formula	symmetry	system	functional	remark	result
orthorhombic La2SeO5	Aem2	-	r²SCAN+rVV10	-	volume 16.5 A^3/atom
InAlO3	R3c	-	HSE06	-	calculated direct band gap 4.135 eV; hole effective mass m_h* harmonically averaged over directions 2.791 m₀
Ca2HfBiO6	C2/m	-	PBEsol	-	calculated bandgap 0.00 eV
TaAgGa2	P4/mmm	-	PET-OMat-S (machine-learned potential)	-	formation energy from the elements -0.03 eV atom⁻¹
rhombohedral Mg2Hg2S3Te	R3m	-	HSE06	-	calculated bandgap 0.64 eV
V5Te2	I4/mmm	-	vdW-DF3-opt1	-	formation energy from the elements -0.10 eV atom⁻¹
trigonal Hg3Be5S7Se	P3m1	under biaxial strain of +1.6% in the (10-10) plane	r2SCAN	-	strain energy per atom 4.504 meV/atom; direction-averaged in-plane stress σ_ip (positive for tension) 2.451 GPa
tetragonal MgCo4Ga3	P4/mmm	-	MACE-MPA-0 (machine-learned potential)	-	formation energy from the elements -0.23 eV atom⁻¹
tetragonal ZrPt6Ag	P4/mmm	ε_biax = +2.4% in the (001) plane, all other strains zero	SCAN	-	N(E) within ~0.2 eV of E_F 0.895 states/eV per atom
Ti2Se3	R-3m	-	BEEF-vdW	-	volume 21.8 A^3/atom
Cd4Se3Te	-	nanosheet	HSEsol	doubtful	ionization potential (IP) 4.80 eV
L12 TiPd3	Pm-3m	under biaxial strain of +2.4% in the (111) plane	r2SCAN	without LO-TO splitting	maximum zone-center phonon frequency (no LO-TO splitting) 210 cm⁻¹
hexagonal Ti4AlSiC2	P-6m2	-	HISS	-	N(E) within ~0.2 eV of E_F 0.284 states/eV per atom
tetragonal AgCuAl2S4	I-42m	at 10 GPa	r2SCAN	-	volume 17.8 A^3/atom
orthorhombic SrZrO3	Pnma	+1.2% [100] uniaxial strain	LDA	-	calculated bandgap 3.61 eV
bcc Fe	Im-3m	under biaxial strain of +3% in the (110) plane	PBEsol	-	M_orb for the most magnetic atomic species 0.049 Bohr magnetons; strain energy per atom 20.70 meV/atom; direction-averaged in-plane stress σ_ip (positive for tension) 9.509 GPa